CsCdP3O9 in #62 was studied in r2SCAN meta-GGA, where its vibrational free energy (50 K) equals 88 meV/atom, its vibrational free energy (100 K) equals 86 meV/atom, its vibrational free energy (200 K) equals 74 meV/atom, its vibrational free energy (298 K) equals 56 meV/atom, its vibrational free energy (600 K) equals -32 meV/atom and its vibrational free energy (1000 K) equals -199 meV/atom.
Within r2SCAN+rVV10, C5H9N2NaO6 in #2 is found to have a vibrational free energy (50 K) of 192 meV/atom, a vibrational free energy (100 K) of 190 meV/atom, a vibrational free energy (200 K) of 183 meV/atom, a vibrational free energy (298 K) of 172 meV/atom, a vibrational free energy (600 K) of 115 meV/atom and a vibrational free energy (1000 K) of -1 meV/atom.
Ca2PtGe3 in #191 was studied in r2SCAN meta-GGA, where its vibrational free energy (50 K) equals 27 meV/atom, its vibrational free energy (100 K) equals 22 meV/atom, its vibrational free energy (200 K) equals 1 meV/atom, its vibrational free energy (298 K) equals -32 meV/atom, its vibrational free energy (600 K) equals -176 meV/atom and its vibrational free energy (1000 K) equals -427 meV/atom.
Within r2SCAN+rVV10, BaYAgTe2S in #63 is found to have a vibrational free energy (50 K) of 21 meV/atom, a vibrational free energy (100 K) of 14 meV/atom, a vibrational free energy (200 K) of -13 meV/atom, a vibrational free energy (298 K) of -52 meV/atom, a vibrational free energy (600 K) of -215 meV/atom and a vibrational free energy (1000 K) of -491 meV/atom.
BaAgAuGeSe4 in C2 was studied in r2SCAN+rVV10, where its vibrational free energy (50 K) equals 21 meV/atom, its vibrational free energy (100 K) equals 13 meV/atom, its vibrational free energy (200 K) equals -16 meV/atom, its vibrational free energy (298 K) equals -56 meV/atom, its vibrational free energy (600 K) equals -224 meV/atom and its vibrational free energy (1000 K) equals -507 meV/atom.
LaYS3 in P21/m was studied in r2SCAN meta-GGA, where its vibrational free energy (50 K) equals 34 meV/atom, its vibrational free energy (100 K) equals 30 meV/atom, its vibrational free energy (200 K) equals 13 meV/atom, its vibrational free energy (298 K) equals -15 meV/atom, its vibrational free energy (600 K) equals -142 meV/atom and its vibrational free energy (1000 K) equals -371 meV/atom.
Rb2Ni3S4 in #69 was studied in r2SCAN meta-GGA, where its vibrational free energy (50 K) equals 37 meV/atom, its vibrational free energy (100 K) equals 32 meV/atom, its vibrational free energy (200 K) equals 14 meV/atom, its vibrational free energy (298 K) equals -14 meV/atom, its vibrational free energy (600 K) equals -144 meV/atom and its vibrational free energy (1000 K) equals -373 meV/atom.
EuOs2P2 in I4/mmm was studied in r2SCAN meta-GGA, where its vibrational free energy (50 K) equals 38 meV/atom, its vibrational free energy (100 K) equals 33 meV/atom, its vibrational free energy (200 K) equals 14 meV/atom, its vibrational free energy (298 K) equals -15 meV/atom, its vibrational free energy (600 K) equals -144 meV/atom and its vibrational free energy (1000 K) equals -375 meV/atom.
Within r2SCAN+U, Li2CrVO4 in C2/m is found to have a vibrational free energy (50 K) of 72 meV/atom, a vibrational free energy (100 K) of 71 meV/atom, a vibrational free energy (200 K) of 66 meV/atom, a vibrational free energy (298 K) of 54 meV/atom, a vibrational free energy (600 K) of -18 meV/atom and a vibrational free energy (1000 K) of -168 meV/atom.
Within r2SCAN meta-GGA, ScTe in #194 is found to have a vibrational free energy (50 K) of 25 meV/atom, a vibrational free energy (100 K) of 20 meV/atom, a vibrational free energy (200 K) of -2 meV/atom, a vibrational free energy (298 K) of -36 meV/atom, a vibrational free energy (600 K) of -184 meV/atom and a vibrational free energy (1000 K) of -439 meV/atom.
Within r2SCAN+rVV10, Ca5As4 in #64 is found to have a vibrational free energy (50 K) of 28 meV/atom, a vibrational free energy (100 K) of 24 meV/atom, a vibrational free energy (200 K) of 5 meV/atom, a vibrational free energy (298 K) of -26 meV/atom, a vibrational free energy (600 K) of -164 meV/atom and a vibrational free energy (1000 K) of -406 meV/atom.
Sr4N2HBr in #166 was studied in r2SCAN meta-GGA, where its vibrational free energy (50 K) equals 43 meV/atom, its vibrational free energy (100 K) equals 39 meV/atom, its vibrational free energy (200 K) equals 22 meV/atom, its vibrational free energy (298 K) equals -5 meV/atom, its vibrational free energy (600 K) equals -127 meV/atom and its vibrational free energy (1000 K) equals -347 meV/atom.
Zn2GeTe4 in I-42m was studied in r2SCAN+rVV10, where its vibrational free energy (50 K) equals 22 meV/atom, its vibrational free energy (100 K) equals 16 meV/atom, its vibrational free energy (200 K) equals -11 meV/atom, its vibrational free energy (298 K) equals -49 meV/atom, its vibrational free energy (600 K) equals -209 meV/atom and its vibrational free energy (1000 K) equals -482 meV/atom.
Within r2SCAN meta-GGA, BiTiNbO6 in #1 is found to have a vibrational free energy (50 K) of 64 meV/atom, a vibrational free energy (100 K) of 62 meV/atom, a vibrational free energy (200 K) of 52 meV/atom, a vibrational free energy (298 K) of 34 meV/atom, a vibrational free energy (600 K) of -57 meV/atom and a vibrational free energy (1000 K) of -234 meV/atom.
Within r2SCAN+rVV10, BaLa2Se4 in Cmcm is found to have a vibrational free energy (50 K) of 19 meV/atom, a vibrational free energy (100 K) of 13 meV/atom, a vibrational free energy (200 K) of -15 meV/atom, a vibrational free energy (298 K) of -55 meV/atom, a vibrational free energy (600 K) of -220 meV/atom and a vibrational free energy (1000 K) of -500 meV/atom.
Bi5Al3Cl12 in #167 was studied in r2SCAN+rVV10, where its vibrational free energy (50 K) equals 29 meV/atom, its vibrational free energy (100 K) equals 21 meV/atom, its vibrational free energy (200 K) equals -6 meV/atom, its vibrational free energy (298 K) equals -45 meV/atom, its vibrational free energy (600 K) equals -204 meV/atom and its vibrational free energy (1000 K) equals -474 meV/atom.
Within r2SCAN meta-GGA, Li2CeMgSe4 in #10 is found to have a vibrational free energy (50 K) of 27 meV/atom, a vibrational free energy (100 K) of 22 meV/atom, a vibrational free energy (200 K) of 1 meV/atom, a vibrational free energy (298 K) of -32 meV/atom, a vibrational free energy (600 K) of -176 meV/atom and a vibrational free energy (1000 K) of -426 meV/atom.
Within r2SCAN meta-GGA, Ca2MgAsP in #36 is found to have a vibrational free energy (50 K) of 36 meV/atom, a vibrational free energy (100 K) of 33 meV/atom, a vibrational free energy (200 K) of 17 meV/atom, a vibrational free energy (298 K) of -9 meV/atom, a vibrational free energy (600 K) of -132 meV/atom and a vibrational free energy (1000 K) of -354 meV/atom.
BiNi2InO6 in #146 was studied in r2SCAN+U, where its vibrational free energy (50 K) equals 62 meV/atom, its vibrational free energy (100 K) equals 61 meV/atom, its vibrational free energy (200 K) equals 52 meV/atom, its vibrational free energy (298 K) equals 35 meV/atom, its vibrational free energy (600 K) equals -52 meV/atom and its vibrational free energy (1000 K) equals -224 meV/atom.
Within r2SCAN+rVV10, TlCuSe in #129 is found to have a vibrational free energy (50 K) of 12 meV/atom, a vibrational free energy (100 K) of 1 meV/atom, a vibrational free energy (200 K) of -37 meV/atom, a vibrational free energy (298 K) of -86 meV/atom, a vibrational free energy (600 K) of -283 meV/atom and a vibrational free energy (1000 K) of -604 meV/atom.
Within r2SCAN meta-GGA, BaSrGeO4 in #19 is found to have a vibrational free energy (50 K) of 55 meV/atom, a vibrational free energy (100 K) of 52 meV/atom, a vibrational free energy (200 K) of 38 meV/atom, a vibrational free energy (298 K) of 15 meV/atom, a vibrational free energy (600 K) of -93 meV/atom and a vibrational free energy (1000 K) of -292 meV/atom.
Within r2SCAN+rVV10, Ba5Se4S in #71 is found to have a vibrational free energy (50 K) of 18 meV/atom, a vibrational free energy (100 K) of 11 meV/atom, a vibrational free energy (200 K) of -17 meV/atom, a vibrational free energy (298 K) of -57 meV/atom, a vibrational free energy (600 K) of -225 meV/atom and a vibrational free energy (1000 K) of -507 meV/atom.
Within r2SCAN meta-GGA, spinel MgRh2O4 is found to have a vibrational free energy (50 K) of 74 meV/atom, a vibrational free energy (100 K) of 73 meV/atom, a vibrational free energy (200 K) of 67 meV/atom, a vibrational free energy (298 K) of 55 meV/atom, a vibrational free energy (600 K) of -17 meV/atom and a vibrational free energy (1000 K) of -168 meV/atom.
ZrGeTe4 in Cmc21 was studied in r2SCAN+rVV10, where its vibrational free energy (50 K) equals 22 meV/atom, its vibrational free energy (100 K) equals 16 meV/atom, its vibrational free energy (200 K) equals -10 meV/atom, its vibrational free energy (298 K) equals -48 meV/atom, its vibrational free energy (600 K) equals -206 meV/atom and its vibrational free energy (1000 K) equals -477 meV/atom.